With DFT (r2SCAN), we obtain for InThTe [#129] a density of 8.81 g/cm3, a signed distance to the hull of all other phases (positive above) of 23 meV per atom, an atomisation energy per atom of 4.50 eV per atom and a density of states at the Fermi level of 0.50 per eV per atom.
Calculations on Sr(BH4)2 (strontium borohydride) [#148] with DFT (r2SCAN) yield a density of 1.73 g/cm3, a signed distance to the hull of all other phases (positive above) of -80 meV per atom and an atomisation energy per atom of 3.41 eV per atom.
With DFT (r2SCAN), we obtain for Ti2GaN MAX phase a density of 5.78 g/cm3, a signed distance to the hull of all other phases (positive above) of -48 meV per atom, an atomisation energy per atom of 5.57 eV per atom and a density of states at the Fermi level of 0.41 per eV per atom. Measurements on it find a density of 5.75 g/cm³ (theoretical density from lattice parameters).
Calculations on BaBeSb2 [#129] with r2SCAN+rVV10 yield a density of 5.78 g/cm3, an atomisation energy per atom of 3.55 eV per atom and a density of states at the Fermi level of 0.086 per eV per atom.
With DFT (r2SCAN), we obtain for pyrochlore calcium pyroniobate a density of 4.42 g/cm3, a signed distance to the hull of all other phases (positive above) of 39 meV per atom and an atomisation energy per atom of 6.52 eV per atom. In experiments on Ca2Nb2O7 (phase not stated), the density is 4.496 g/cm³ (from XRD lattice parameters).
Calculations on InTiTaN4 [#46] with DFT (r2SCAN) yield a density of 7.73 g/cm3, a signed distance to the hull of all other phases (positive above) of 18 meV per atom and an atomisation energy per atom of 5.94 eV per atom.
With DFT (r2SCAN), we obtain for CsCaLuF6 [#216] a density of 4.46 g/cm3 and an atomisation energy per atom of 5.37 eV per atom.
Calculations on La3NiN [#63] with DFT (r2SCAN) yield a density of 6.83 g/cm3, a signed distance to the hull of all other phases (positive above) of 80 meV per atom and an atomisation energy per atom of 4.91 eV per atom.
Calculations on MgAl2S4 (magnesium thioaluminate) [#166] with DFT (r2SCAN) yield a density of 2.32 g/cm3, a signed distance to the hull of all other phases (positive above) of 28 meV per atom and an atomisation energy per atom of 4.33 eV per atom.
Calculations on Na3AgSn2O6 [#12] with DFT (r2SCAN) yield a density of 5.68 g/cm3, a signed distance to the hull of all other phases (positive above) of 40 meV per atom and an atomisation energy per atom of 4.13 eV per atom.
Calculations on SrPd2Cd2 [Pnma] with DFT (r2SCAN) yield a density of 7.63 g/cm3, a signed distance to the hull of all other phases (positive above) of 28 meV per atom, an atomisation energy per atom of 2.94 eV per atom and a density of states at the Fermi level of 0.34 per eV per atom.
With r2SCAN+rVV10, we obtain for HfGeTe4 [#36] a density of 7.10 g/cm3 and an atomisation energy per atom of 3.99 eV per atom. Experimentally, it has a density of 7.35 g/cm³ (orthorhombic, 113 K, X-ray density).
Calculations on NdReOsB2 [#22] with DFT (r2SCAN) yield a density of 11.80 g/cm3, a signed distance to the hull of all other phases (positive above) of 94 meV per atom and a density of states at the Fermi level of 0.47 per eV per atom.
With r2SCAN+rVV10, we obtain for BiSeI (bismuth selenoiodide) [#62] a density of 6.95 g/cm3, a signed distance to the hull of all other phases (positive above) of -20 meV per atom and an atomisation energy per atom of 2.73 eV per atom. Experiment gives it a density of 7.16 g/cm³ (298 K, X-ray).
With r2SCAN+rVV10, we obtain for RbSCN (rubidium thiocyanate) [#57] a density of 2.64 g/cm3, a signed distance to the hull of all other phases (positive above) of 12 meV per atom and an atomisation energy per atom of 4.64 eV per atom.
Calculations on half-Heusler TiRhSb [#216] with r2SCAN+rVV10 yield a density of 8.03 g/cm3, a signed distance to the hull of all other phases (positive above) of -268 meV per atom and an atomisation energy per atom of 5.45 eV per atom.
Calculations on BaAu2 [#191] with r2SCAN+rVV10 yield a density of 10.66 g/cm3, a signed distance to the hull of all other phases (positive above) of -62 meV per atom, an atomisation energy per atom of 4.06 eV per atom and a density of states at the Fermi level of 0.29 per eV per atom.
With DFT (r2SCAN), we obtain for PbLuInS4 [Pnma] a density of 6.44 g/cm3 and an atomisation energy per atom of 4.35 eV per atom.
Calculations on HgVO3 [#2] with r2SCAN+rVV10 yield a density of 7.09 g/cm3, a signed distance to the hull of all other phases (positive above) of -22 meV per atom and an atomisation energy per atom of 4.76 eV per atom.
With r2SCAN+rVV10, we obtain for PrTeBr [#129] a density of 6.45 g/cm3 and a signed distance to the hull of all other phases (positive above) of 40 meV per atom.
With DFT (r2SCAN), we obtain for Zr2N [#136] a density of 6.74 g/cm3, a signed distance to the hull of all other phases (positive above) of -34 meV per atom, an atomisation energy per atom of 6.77 eV per atom and a density of states at the Fermi level of 0.43 per eV per atom.
Calculations on NdZnSbO [P4/nmm] with DFT (r2SCAN) yield a density of 6.94 g/cm3 and a signed distance to the hull of all other phases (positive above) of -44 meV per atom.
With DFT (r2SCAN), we obtain for orthorhombic palladium disulfide [#61] a density of 4.71 g/cm3, a signed distance to the hull of all other phases (positive above) of -33 meV per atom and an atomisation energy per atom of 3.68 eV per atom. In experiments on it, the density is 4.71 g/cm³ (orthorhombic).
Calculations on TlBH4 (thallium(I) borohydride) [#63] with DFT (r2SCAN) yield a density of 4.89 g/cm3, a signed distance to the hull of all other phases (positive above) of 8 meV per atom and an atomisation energy per atom of 3.01 eV per atom.
With r2SCAN+D4, we obtain for HfNbS6 [#6] a density of 4.82 g/cm3.
Calculations on LaMgGeH [#129] with hybrid DFT (HSE06) yield a density of 5.21 g/cm3.
With r2SCAN+rVV10, we obtain for NiBi6Br [#12] a density of 9.04 g/cm3, a signed distance to the hull of all other phases (positive above) of 46 meV per atom, an atomisation energy per atom of 2.80 eV per atom and a density of states at the Fermi level of 0.28 per eV per atom.
Calculations on Ba2HfSnO6 [#225] with DFT-PBEsol yield a density of 7.83 g/cm3.
Calculations on InSe (indium monoselenide) [#156] with r2SCAN+rVV10 yield a density of 5.26 g/cm3, a signed distance to the hull of all other phases (positive above) of 142 meV per atom and an atomisation energy per atom of 3.19 eV per atom. Experiment gives InSe (phase not stated) a density of 5.55 g/cm³.
With r2SCAN+rVV10, we obtain for LiCuThI6 [#146] a density of 5.30 g/cm3, a signed distance to the hull of all other phases (positive above) of 41 meV per atom and an atomisation energy per atom of 3.41 eV per atom.
Calculations on Na4Mg5Se5Cl4 [#59] with DFT (r2SCAN) yield a density of 3.28 g/cm3, a signed distance to the hull of all other phases (positive above) of 26 meV per atom and an atomisation energy per atom of 3.43 eV per atom.
Calculations on RaBa3Nb4O14 [#4] with DFT (r2SCAN) yield a density of 6.07 g/cm3, a signed distance to the hull of all other phases (positive above) of 17 meV per atom and an atomisation energy per atom of 6.47 eV per atom.